We ran HSE06 on vanadium (V, which isn't a vacancy) on Si's site next to interstitial H in 4H-SiC in P63mc (4H polytype, charge 0, spin 1, on the quasi-cubic site of Si, about Cs symmetry, nucleus: Si with 4 C at 1.84 to 1.90 Å, 3.15 Å from the atom with the most spin, mean of 2 alike) (remark: the isotropic part lacks core polarization) and found that its principal ²⁹Si hyperfine value (smallest in size) is -6.27 MHz, its principal ²⁹Si hyperfine value (middle in size) is -6.72 MHz and its principal ²⁹Si hyperfine value (largest in size) is -8.23 MHz.